r2SCAN meta-GGA gives Eu(OH)I (C2/m) a √⟨u_a²⟩ of Eu at 298 K of 0.151 angstrom, a u$_{rms}$(Eu) along b at 298 K of 0.120 angstrom, a u$_{rms}$ of Eu along c at 298 K of 0.138 angstrom, a √⟨u_a²⟩ of O at 298 K of 0.136 angstrom, a u$_{rms}$(O) along b at 298 K of 0.123 angstrom and a u$_{rms}$ of O along c at 298 K of 0.156 angstrom.
r2SCAN meta-GGA gives Er$_{2}$CdGe$_{2}$ (P4/mbm) an ω$_{p}$ (E ∥ a) of 2.9 eV and a c-axis plasma frequency of 3.5 eV.
r2SCAN meta-GGA predicts that PdGaF6 (P-1) (at 300 K) has a frequency at 50% cumulative lattice thermal conductivity for 100 nm grains of 77 cm-1 and a frequency at 90% cumulative lattice thermal conductivity for 100 nm grains of 174 cm-1.
r²SCAN+U and HSE06 predicts that CuFeAlO$_{4}$ (P2$_{1}$) has a C44 of 95.9 GPa, a C55 of 50.8 GPa, a C66 of 100 GPa, a C15 of 8.6 GPa, a C25 of -16.3 GPa and a C35 of 19.8 GPa.
r2SCAN meta-GGA gives TmPt$_{2}$Si (Pnma) an a-axis resistivity at room temperature of 82 μΩ-cm, a resistivity ρ$_{b}$ at room temperature of 48 μΩ-cm and a ρ (I ∥ c) at room temperature of 44 μΩ-cm.
HSE06 with spin–orbit coupling predicts that hole carriers in P$_{2}$Te$_{2}$O$_{9}$ (Cc) has a S (900 K, doping 1e+18 cm⁻³) of 786 μV K⁻¹, a S (900 K, doping 1e+19 cm⁻³) of 588 μV K⁻¹, a S (900 K, doping 1e+20 cm⁻³) of 389 μV K⁻¹ and a S (900 K, doping 1e+21 cm⁻³) of 192 μV K⁻¹.
r2SCAN meta-GGA gives SrLa2F8 (Cm) a hole–LO-phonon Fröhlich coupling α$_{h}$ of 9.31 and a mean energy of the longitudinal polar phonons of 48 meV.
r²SCAN+U gives HfTaMoO$_{6}$ (P-31c) (temperature: 300 K) a cubic-to-harmonic force ratio in percent at classical thermal displacements of 14, a 4ph percentage of the scattering rate of heat-carrying modes of 6 and a coherence contribution to lattice thermal conductivity in percent of 4.
r2SCAN meta-GGA gives ordoñezite (zinc antimonate) (temperature: 300 K) a frequency at 50% cumulative lattice thermal conductivity of 82 cm-1 and a frequency at 90% cumulative lattice thermal conductivity of 193 cm-1.
r2SCAN meta-GGA predicts that Ta$_{4}$AlC$_{3}$ MAX phase has a directionally averaged linear thermal expansion coefficient α$_{L}$ at 1000 K of 6.8 ×10⁻⁶ K⁻¹ and a directionally averaged linear thermal expansion coefficient α$_{L}$ at 1300 K of 6.9 ×10⁻⁶ K⁻¹.
r2SCAN meta-GGA gives ordered Sr$_{0.5}$Ca$_{1.5}$CuO$_{3}$ (Cm) a mean vibrational wavenumber of the Sr sublattice of 164 cm-1, a mean vibrational wavenumber of the Ca sublattice of 217 cm-1, a mean vibrational wavenumber of the Cu sublattice of 231 cm-1 and a mean vibrational wavenumber of the O sublattice of 369 cm-1.
HSE06 with spin–orbit coupling predicts that LuRh$_{3}$C (Pm-3m) has a S$_{undoped}$(300 K) with DOS scattering of 54 μV K⁻¹, a S$_{undoped}$(600 K) with DOS scattering of 84 μV K⁻¹ and a S$_{undoped}$(900 K) with DOS scattering of 64 μV K⁻¹.